Calculated properties

| compound | symmetry | case | theory | remark | result |
|---|---|---|---|---|---|
| CoGaGe (100) | P4/nmm, No. 129 | 7.8 Å thick film | r²SCAN | doubtful | spin polarization around the Fermi energy -12.27 % |
| Ti₂Sn | P6₃/mmc, No. 194 | Er on the Sn site, doped with 25% erbium | PBEsol | - | spin polarization around the Fermi energy -21.38 %; net spin magnetisation per cell 2.298 μ_B; largest atomic spin magnetic moment 2.498 μ_B |
| Mg7TiH16 | Fm-3m | - | TPSS | doubtful | spin polarization around the Fermi energy 28.49 % |
| CrPt₇ | Fm3̄m, No. 225 | - | HSE12 | doubtful: the cells may be in different spin or electronic states, so their differences needn't come from the stated change | spin polarization around the Fermi energy -2.51 % |
| VPt₂S₄Te₂ | C2/m, No. 12 | nanosheet, 2 monolayers | LDA | doubtful | spin polarization around the Fermi energy 76.02 % |
| VSe₅ | - | nanosheet | PBEsol | - | spin polarization around the Fermi energy 54.73 %; largest atomic spin magnetic moment 1.034 μ_B |
| BiNiF₆ | R3̄, No. 148 | Zn on the Ni site, sublattice concentration 1/4 | MS0 | doubtful | spin polarization around the Fermi energy 24.05 %; net spin magnetisation per cell 2.033 μ_B |
| Zr₅VRu₄ (101) | P4/mmm, No. 123 | 12.7 Å thick film | PBEsol | doubtful | spin polarization around the Fermi energy -1.80 % |
| VTe₅ | Cmcm, No. 63 | nanosheet, 1 monolayer | r2SCAN+D3(BJ) | doubtful | spin polarization around the Fermi energy 52.04 % |
| Ni | - | vanadium on a lattice site, sublattice concentration 1/27 | PBEsol | - | spin polarization around the Fermi energy -51.11 %; largest atomic spin magnetic moment 0.615 μ_B |
| La₂CrGa₆ | Fm3̄m, No. 225 | - | HSE06 | not the ground state | spin polarization around the Fermi energy -14.32 %; largest atomic spin magnetic moment 3.628 μ_B |
| VSnS₂Se₂ | Pm, No. 6 | nanosheet, 2 monolayers | r²SCAN | doubtful | spin polarization around the Fermi energy 64.16 % |
| Co₃Ni₄Al₇ | Pm, No. 6 | neutral antisite Co on the Ni sublattice (site 1 of 4), 28 atoms per supercell | r²SCAN | - | spin polarization around the Fermi energy 11.26 %; net spin magnetisation per cell 6.046 μ_B; largest atomic spin magnetic moment 0.998 μ_B |
| Fe₁₀CoPd | C2/m, No. 12 | - | PBEsol | - | spin polarization around the Fermi energy -7.22 %; arithmetic mean of the Voigt and Reuss shear moduli 89.79 GPa; VRH Young's modulus 232.5 GPa; maximum zone-centre vibrational frequency of the computational cell 331.4 cm-1; largest atomic spin magnetic moment 2.714 μ_B; enthalpy of mixing ΔH_mix from the Cmmm end members Fe₅Co and Fe₅Pd 12.58 meV per atom |
| TiPd₂Zn₃ (110) | P4mm, No. 99 | 4.5 Å thick film | LDA | doubtful | spin polarization around the Fermi energy 8.57 % |
| VW₃Se₈ | Pmm2, No. 25 | neutral W vacancy (site 3 of 3), 24 atoms per supercell | rSCAN | - | spin polarization around the Fermi energy 8.19 %; largest atomic spin magnetic moment 0.814 μ_B |
| Fe2PtAl3 | P4/mmm | (101) surface, 11.0 Å film | PBEsol | doubtful | spin polarization around the Fermi energy -5.41 % |
| MgPd₂Cu | - | thin film exposing the (110) face, thickness ≈ 11 Å, Mn substituted for the outermost Cu | PBEsol | doubtful | spin polarization around the Fermi energy -15.64 % |
| Ni5O8 | R-3m | - | PBEsol | doubtful: the run may have ended in a false, metastable or unconverged electronic or spin state | spin polarization around the Fermi energy -2.56 % |
| FePd₂Cu (110) | P4/mmm, No. 123 | 7.7 Å thick film | r²SCAN | doubtful | spin polarization around the Fermi energy -49.72 % |
| Hf₂MnIr (110) | P4/mmm, No. 123 | 9.0 Å thick film | HSE06 | - | spin polarization around the Fermi energy -14.08 %; largest atomic spin magnetic moment 4.196 μ_B |
| Pd₉NiIn₂ | P4/mmm, No. 123 | Cu on the Pd site (site 3 of 4), sublattice concentration 1/18 | PBEsol | doubtful | spin polarization around the Fermi energy -14.97 %; net spin magnetisation per cell 1.776 μ_B; largest atomic spin magnetic moment 0.460 μ_B |
| MgZr₃Co₂ (101) | P4/mmm, No. 123 | 5.9 Å thick film | r²SCAN | - | spin polarization around the Fermi energy -9.82 %; largest atomic spin magnetic moment 0.972 μ_B |
| Co₄ZnGa₃ (112̄0) | R3̄m, No. 166 | 6.0 Å thick film | HSE06 | doubtful | spin polarization around the Fermi energy 22.15 % |
| Co | R-3m | (0001) surface, 6.7 Å film | r2SCAN+rVV10 | doubtful | spin polarization around the Fermi energy -55.45 % |
| ErCrO4 | I41/a | (001) surface, 5.6 Å film | PBEsol | doubtful: differences from other cells or methods may come from unequal k-meshes, smearings or other settings | spin polarization around the Fermi energy -49.63 % |
| VSnS4 | Imma | (110) surface, 9.8 Å film | LDA | doubtful | spin polarization around the Fermi energy 57.96 % |
| GdTe2 | P4/nmm | (100) surface, 6.6 Å film | r²SCAN | - | spin polarization around the Fermi energy -5.56 %; largest atomic spin magnetic moment 6.808 μ_B |
| CoNi₂Cu₂Al₅ | P4mm, No. 99 | - | PBEsol | doubtful | spin polarization around the Fermi energy 3.64 % |
| Co2Ge | Pnma | (100) surface, 4.9 Å film | PBEsol | doubtful | spin polarization around the Fermi energy -56.89 % |
| Nb₂W₂S₅Te₃ | P3m1, No. 156 | vanadium on the Nb site (site 2 of 2), sublattice concentration 1/6 | rVV10 | doubtful | spin polarization around the Fermi energy -10.17 %; net spin magnetisation per cell 4.455 μ_B |
| Ba₂CuO₃ | Immm, No. 71 | Ti on the Ba site, sublattice concentration 1/10 | PBEsol | - | spin polarization around the Fermi energy -15.68 % |